Simulation summary

When LuIn2AuO6 [P-1] is calculated with GGA-PBEsol (remark: doubtful), the hole conductivity effective mass (directional harmonic mean) is 1.219 m0. We ran GGA-PBEsol on Ba5 O1 Sb2 Se1 [No. 123] and found that its hole conductivity effective mass (directional harmonic mean) is 0.208 m0, its polycrystalline shear modulus in the Voigt-Reuss-Hill approximation is 21.34 GPa, its modulus of elasticity (Hill average) is 53.84 GPa, its elastic constant C$_{11}$ is 72.82 GPa and its elastic constant C$_{12}$ is 20.09 GPa.